{"compound": "dried a-SiO2 with strained, exposed Si atoms and 1.4 free OH groups per nm²", "system": "I atom (in HfI4; bonded to Hf; one of 3 alike) of reacted HfI4 (inserted into a surface Si-O bond), surface coverage 0.69 nm⁻²", "method": "r2SCAN+rVV10", "remark": "one small patch, and a learned potential made the glass; the surface is metastable, as it has a lower form; other products may be lower", "r(I-Hf) [Å]": 2.71, "vertical distance above the highest heavy atom of the adsorbate-free surface [Å]": 2.4}
{"compound": "OH-terminated m-HfO2(-111) (terminal OH: 2.3 nm⁻², bridging OH: 2.3 nm⁻²)", "system": "I atom (in HHfI2O; bonded to Hf) of the adsorbed product of the step O-HfI3* + H2O → O-HfI2(OH)* + HI (earlier: HfI4 binds at O-H and loses I as HI), surface coverage 0.76 nm⁻²", "method": "r2SCAN+rVV10", "remark": "the product may have lower forms", "r(I-Hf) [Å]": 2.75, "vertical distance above the highest heavy atom of the adsorbate-free surface [Å]": 3.0}